Computed values

Cu3TaS4 in I-42m, tetragonal
functional: PBEsol
ΔEf: -0.6 eV per atom

antifluorite Mg2Sn
functional: LDA
ΔEf: -0.2 eV per atom
experiment: formation enthalpy = -80.4 kJ/mol, or -0.278 eV/atom (298 K, derived from thermodynamic data)